Q: What does r2SCAN give for Mo incorporated on the Bi sublattice in Ca2BiO4 [I4_1/amd] (1-in-4 replacement)?
A: The spin polarization ratio near the Fermi energy is -41.09 % and the maximum local spin moment is 0.114 μB.

Q: What does HSE06 give for the Fe5Pt4Ni (110) surface [Pmmm] (4.3 Å thick) (remark: doubtful)?
A: The spin polarization ratio near the Fermi energy is -9.14 %.

Q: What does PBEsol give for Ni13Au3 [Amm2] (remark: doubtful: the average over energy may be far from the value at the Fermi level itself, and can even change the other way)?
A: The spin polarization ratio near the Fermi energy is -63.29 %.

Task: estimate the HSE06 result for Fe incorporated on the Mn sublattice in L12 MnPt3 (1-in-8 replacement).
Answer: spin polarization ratio near the Fermi energy 10.44 %, total spin magnetic moment of the cell 40.12 μB and maximum local spin moment 4.316 μB

Q: What does HSE06 give for the Fe2Ni3Cu (110) surface [P4/mmm] (5.3 Å thick) (remark: doubtful)?
A: The spin polarization ratio near the Fermi energy is 17.81 %.

Q: What does r²SCAN+rVV10 give for a neutral missing Co atom in CaCo4P2 [P4_2/mnm] (simulation box of 28 atoms) (remark: doubtful)?
A: The spin polarization ratio near the Fermi energy is -20.04 % and the maximum local spin moment is 1.491 μB.

Q: What does HSE06 give for the Fe5Ga (100) surface [C2/m] (3.4 Å thick) (remark: doubtful)?
A: The spin polarization ratio near the Fermi energy is -10.56 %.

Q: What does HSE12s give for the (11-20) surface of MnCu3Al6 [P3m1] (4.1 Å film)?
A: The spin polarization ratio near the Fermi energy is -13.47 % and the maximum local spin moment is 4.431 μB.

Task: estimate the rSCAN result for Co substituting for Ir in fcc Ir [Fm-3m] (12.5% Co).
Answer: spin polarization ratio near the Fermi energy -1.64 %

Q: What does HSE06 give for a (10-10) surface slab of MgPd3Cu2 (t_film ≈ 7 Å, surface ∥ parent {211}_cubic, outermost Cu → Ni) (remark: doubtful)?
A: The spin polarization ratio near the Fermi energy is -9.00 %.

Task: estimate the HSEsol result for a (100) surface slab of RuRh8 (t_film ≈ 8 Å, surface ∥ parent {110}_cubic, outermost Rh → Co).
Answer: spin polarization ratio near the Fermi energy -19.48 % and maximum local spin moment 2.464 μB

Q: What does PBEsol give for In incorporated on the Ge sublattice in Co2AlGe [P4/mmm] (1-in-8 replacement)?
A: The spin polarization ratio near the Fermi energy is 8.80 %, the total spin magnetic moment of the cell is 8.498 μB and the maximum local spin moment is 0.611 μB.

Task: estimate the optB88-vdW result for the CrCo5 (010) surface [Cm] (6.2 Å thick) (remark: doubtful: the cells may be in different spin or electronic states, so their differences needn't come from the stated change).
Answer: spin polarization ratio near the Fermi energy -30.71 % and maximum local spin moment 1.718 μB

Task: estimate the vdW-DF2 result for CrSnO2 [P6_3/mmc].
Answer: spin polarization ratio near the Fermi energy 28.89 % and maximum local spin moment 2.793 μB

Task: estimate the HISS result for a neutral Co-on-Al antisite (next to 6 Al, 4 Cu and 1 Rh) in RhCoCu2Al6 [P3m1] (simulation box of 30 atoms).
Answer: spin polarization ratio near the Fermi energy -18.10 %, total spin magnetic moment of the cell 4.949 μB and maximum local spin moment 1.994 μB

Task: estimate the rVV10 result for Gd substituting for In (site 1 of 2) in In3Te4 [R-3m] (1 in 12).
Answer: spin polarization ratio near the Fermi energy -21.81 %, total spin magnetic moment of the cell 7.052 μB and maximum local spin moment 6.931 μB

Q: What does PBEsol give for the MnNi2 (001) surface [I4_1/amd] (5.4 Å thick) (remark: doubtful)?
A: The spin polarization ratio near the Fermi energy is 6.09 %.

Task: estimate the r2SCAN result for the (100) surface of VCr8 [I4/mmm] (4.2 Å film) (remark: doubtful).
Answer: spin polarization ratio near the Fermi energy -18.54 % and maximum local spin moment 3.599 μB

Task: estimate the PBEsol result for Te incorporated on the P sublattice (site 1 of 3) in Zr2Co12P7 [P-6] (1-in-14 replacement) (remark: doubtful: the average over energy may be far from the value at the Fermi level itself, and can even change the other way).
Answer: spin polarization ratio near the Fermi energy -3.65 %

Task: estimate the HSE06 result for a neutral Hf vacancy (site 1 of 2) in Hf3MnN [Cmcm] (30-atom cell).
Answer: spin polarization ratio near the Fermi energy -10.06 %, total spin magnetic moment of the cell 18.4 μB and maximum local spin moment 4.016 μB

Task: estimate the BEEF-vdW result for Mn incorporated on the Cu sublattice in AuCu3 [P6_3/mmc] (1-in-18 replacement).
Answer: spin polarization ratio near the Fermi energy -8.40 %, total spin magnetic moment of the cell 3.909 μB and maximum local spin moment 3.780 μB

Q: What does PBEsol give for I incorporated on the Te sublattice (6-fold site) in a sheet of GdTe3 (1-in-24 replacement) (remark: doubtful)?
A: The spin polarization ratio near the Fermi energy is -20.84 %.

Task: estimate the PBEsol result for Al incorporated on the Co sublattice in YbCo2 [Fd-3m] (1-in-16 replacement).
Answer: spin polarization ratio near the Fermi energy -54.28 % and maximum local spin moment 1.322 μB

Q: What does LDA give for Sn substituting for Fe in FeIr3 [Pm-3m] (1 in 8)?
A: The spin polarization ratio near the Fermi energy is 6.56 %.